Simulation summary

When orthorhombic NbO2I (Pnma, no. 62) is calculated with r2SCAN+rVV10, the average Bader volume of Nb is 10.0 Å³, the average Bader volume of O is 13.3 Å³ and the average Bader volume of I is 40.7 Å³.

We ran DFT (r2SCAN) on tetragonal La2Ni4CuGa3 intermetallic (P-4m2, no. 115) and found that its average Bader volume of La is 21.0 Å³, its average Bader volume of Ni is 16.0 Å³, its average Bader volume of Cu is 15.2 Å³ and its average Bader volume of Ga is 16.5 Å³.

We ran r2SCAN+rVV10 on TlZrS2Cl (P21/m) and found that its average Bader volume of Tl is 29.1 Å³, its average Bader volume of Zr is 12.3 Å³, its average Bader volume of S is 27.8 Å³ and its average Bader volume of Cl is 31.0 Å³.

When triclinic C10H15Cl2CrO (P-1, no. 2) is calculated with r2SCAN+rVV10, the average Bader volume of Cr is 8.3 Å³, the average Bader volume of H is 6.5 Å³, the average Bader volume of C is 9.4 Å³, the average Bader volume of O is 16.9 Å³ and the average Bader volume of Cl is 30.8 Å³.

We ran DFT (r2SCAN) on tetragonal SrAg2Al2 intermetallic (I4/mmm, no. 139) and found that its average Bader volume of Sr is 19.7 Å³, its average Bader volume of Ag is 27.9 Å³ and its average Bader volume of Al is 17.9 Å³.

When hexagonal La2Pt3Sn intermetallic (P63/mmc, no. 194) is calculated with DFT (r2SCAN), the average Bader volume of La is 21.6 Å³, the average Bader volume of Pt is 26.0 Å³ and the average Bader volume of Sn is 24.7 Å³.

When orthorhombic indium protactinium selenide (In2Pa2Se5) (Cmce, no. 64) is calculated with r2SCAN+rVV10, the average Bader volume of In is 29.1 Å³, the average Bader volume of Pa is 20.3 Å³ and the average Bader volume of Se is 29.5 Å³.

We ran DFT (r2SCAN) on tetragonal ZrTiPdAu intermetallic (P4mm, no. 99) and found that its average Bader volume of Zr is 16.1 Å³, its average Bader volume of Ti is 13.1 Å³, its average Bader volume of Pd is 19.6 Å³ and its average Bader volume of Au is 22.0 Å³.

When orthorhombic Ta4SiC2 (Cmcm, no. 63) is calculated with DFT (r2SCAN), the average Bader volume of Ta is 13.3 Å³, the average Bader volume of Si is 17.8 Å³ and the average Bader volume of C is 11.4 Å³.

When TaVPt14 (P4/mmm) is calculated with DFT (r2SCAN), the average Bader volume of Ta is 11.2 Å³, the average Bader volume of V is 9.0 Å³ and the average Bader volume of Pt is 16.0 Å³.

We ran DFT (r2SCAN) on hexagonal calcium magnesium silicide (Ca5Mg19Si12) (P-62m, no. 189) and found that its average Bader volume of Ca is 15.8 Å³, its average Bader volume of Mg is 7.0 Å³ and its average Bader volume of Si is 46.3 Å³.

When monoclinic copper gallium silicide (Cu8Ga2Si) (C2/m, no. 12) is calculated with DFT (r2SCAN), the average Bader volume of Cu is 11.7 Å³, the average Bader volume of Ga is 13.0 Å³ and the average Bader volume of Si is 13.4 Å³.

We ran r2SCAN+rVV10 on triclinic C18H14FN3O2S2 (P-1, no. 2) and found that its average Bader volume of C is 9.5 Å³, its average Bader volume of H is 6.3 Å³, its average Bader volume of O is 15.8 Å³, its average Bader volume of N is 13.3 Å³, its average Bader volume of S is 24.2 Å³ and its average Bader volume of F is 16.1 Å³.

We ran DFT (r2SCAN) on Ti2W3As4 (Cm) and found that its average Bader volume of Ti is 10.0 Å³, its average Bader volume of W is 16.6 Å³ and its average Bader volume of As is 21.0 Å³.

We ran DFT (r2SCAN) on tetragonal Sc4RuPt3 intermetallic (P4/mmm, no. 123) and found that its average Bader volume of Sc is 10.0 Å³, its average Bader volume of Ru is 23.3 Å³ and its average Bader volume of Pt is 25.0 Å³.

When tetragonal niobium nickel palladium antimonide (Nb8Ni2PdSb4) (I-42m, no. 121) is calculated with DFT (r2SCAN), the average Bader volume of Nb is 15.9 Å³, the average Bader volume of Ni is 13.8 Å³, the average Bader volume of Pd is 20.2 Å³ and the average Bader volume of Sb is 24.2 Å³.